Pb3Si5 (space group Cm) was studied in MACE-MPA-0 (machine-learned potential), where its shear modulus (Hill average) equals 15.47 GPa, its Young's modulus (Hill average) equals 41.70 GPa, its highest zone-centre vibration of the computed cell equals 392.8 cm⁻¹, its Poisson's ratio (Hill average) equals 0.348, its longitudinal speed of sound in a polycrystal equals 3.396 km/s and its transverse speed of sound in a polycrystal equals 1.640 km/s. MnIr₂Al₃ (space group P4/mmm) was studied in PET-OMat-S (machine-learned potential), where its shear modulus (Hill average) equals 101.1 GPa, its Young's modulus (Hill average) equals 252.0 GPa, its elastic constant C11 equals 327.8 GPa, its elastic constant C12 equals 127.9 GPa, its elastic constant C13 equals 114.0 GPa and its elastic constant C33 equals 188.1 GPa. La5SbP4 (space group Immm) was studied in MACE-MPA-0 (machine-learned potential), where its shear modulus (Hill average) equals 42.16 GPa, its Young's modulus (Hill average) equals 103.7 GPa, its Poisson's ratio (Hill average) equals 0.229, its longitudinal speed of sound in a polycrystal equals 4.734 km/s, its transverse speed of sound in a polycrystal equals 2.806 km/s and its elastic Debye temperature equals 300.6 K. Within PET-OMat-S (machine-learned potential), KNa₂P (space group Pmmn) is found to have a shear modulus (Hill average) of 9.78 GPa, a Young's modulus (Hill average) of 24.27 GPa, a Poisson's ratio (Hill average) of 0.241, a longitudinal speed of sound in a polycrystal of 4.134 km/s, a transverse speed of sound in a polycrystal of 2.416 km/s and an elastic Debye temperature of 260.4 K. Within PET-MAD-S 1.6+D3(BJ) (machine-learned potential), SrHfF₆ (space group R3̄m) (remark: doubtful: the cell is unstable against strain in DFT) is found to have a shear modulus (Hill average) of 15.66 GPa, a Young's modulus (Hill average) of 43.54 GPa, a Poisson's ratio (Hill average) of 0.390, a longitudinal speed of sound in a polycrystal of 3.909 km/s, a transverse speed of sound in a polycrystal of 1.659 km/s and an elastic Debye temperature of 232.4 K. Within WC, CsRbH2Br4 (space group I422) is found to have a shear modulus (Hill average) of 5.59 GPa, a Young's modulus (Hill average) of 14.38 GPa, an elastic constant C11 of 18.50 GPa, an elastic constant C12 of 10.65 GPa and an elastic constant C13 of 6.99 GPa. Sc₂Se₃ (scandium sesquiselenide) (space group R3̄c) was studied in PET-MAD-S 1.6 (machine-learned potential), where its shear modulus (Hill average) equals 34.27 GPa, its Young's modulus (Hill average) equals 88.36 GPa, its elastic constant C11 equals 109.7 GPa, its elastic constant C12 equals 47.87 GPa, its elastic constant C13 equals 49.60 GPa and its elastic constant C33 equals 115.7 GPa. Mg₃SeTe₂ (space group I4̄m2) was studied in PET-MAD-S 1.6+D3(BJ) (machine-learned potential), where its shear modulus (Hill average) equals 14.84 GPa, its Young's modulus (Hill average) equals 39.66 GPa, its elastic constant C11 equals 64.18 GPa, its elastic constant C12 equals 22.08 GPa, its elastic constant C13 equals 34.58 GPa and its elastic constant C33 equals 52.22 GPa. CaCdF₄ (space group P4/mmm) was studied in r2SCAN meta-GGA, where its shear modulus (Hill average) equals 39.24 GPa, its Young's modulus (Hill average) equals 104.3 GPa, its highest zone-centre vibration of the computed cell equals 404.5 cm⁻¹, its energy of mixing from CaF2 and CdF2 in the Fm-3m structure equals 2.399 meV/atom, its Poisson's ratio (Hill average) equals 0.330 and its longitudinal speed of sound in a polycrystal equals 5.704 km/s. PbRuTeO₆ (space group P312) was studied in SOGGA, where its shear modulus (Hill average) equals 44.47 GPa, its Young's modulus (Hill average) equals 116.4 GPa, its elastic constant C11 equals 222.4 GPa, its elastic constant C12 equals 117.7 GPa, its elastic constant C13 equals 61.39 GPa and its elastic constant C33 equals 98.90 GPa. Within PET-OMAD-S (machine-learned potential), Cu₂HgPbTe₄ (space group I4̄2m) is found to have a shear modulus (Hill average) of 13.35 GPa, a Young's modulus (Hill average) of 36.57 GPa, an elastic constant C11 of 57.92 GPa, an elastic constant C12 of 41.12 GPa, an elastic constant C13 of 41.11 GPa and an elastic constant C33 of 58.68 GPa. Within PET-OMAD-S (machine-learned potential), TiTa₄ (space group R3̄m) is found to have a shear modulus (Hill average) of 25.67 GPa, a Young's modulus (Hill average) of 73.11 GPa, an elastic constant C11 of 198.2 GPa, an elastic constant C12 of 143.4 GPa, an elastic constant C13 of 139.2 GPa and an elastic constant C33 of 205.0 GPa.